DFT results

Formula, Space group, Theory, Elastic shear modulus [GPa], E [GPa]
Ca2Rh3Sb, R-3m, DFT-r2SCAN, 50, 131
tricopper arsenide, "P63/mmc, #194", DFT-r2SCAN, 29, 81
LaCu5Sn, "P63/mmc, #194", DFT-r2SCAN, 48, 124
Pd13Ge2, "P-1, #2", DFT-r2SCAN, 33, 92
MgFe2O(AsO4)2, Pnma, r2SCAN+U, 38, 97
SrMg, Pm-3m, DFT-r2SCAN, 12, 31
Ag13Zn2, "C2/m, #12", r2SCAN+rVV10, 31, 86
strontium thiogallate, "Cccm, #66", r2SCAN+rVV10, 26, 65
kutnohorite CaMn(CO3)2, -, r2SCAN+U, 39, 103
Y3U2Ru4, "C2/m, #12", DFT-r2SCAN, 47, 123
Ag2PbTeS2, "Imm2, #44", r2SCAN+rVV10, 9, 26
Hf7OsO16, Fm-3m, DFT-r2SCAN, 134, 346